- Hg6MgZnS6Se2 in Cm: DFT (PBEsol) energy of mixing from Hg3ZnS3Se and Hg3MgS3Se in the Pm structure 0.552 meV/atom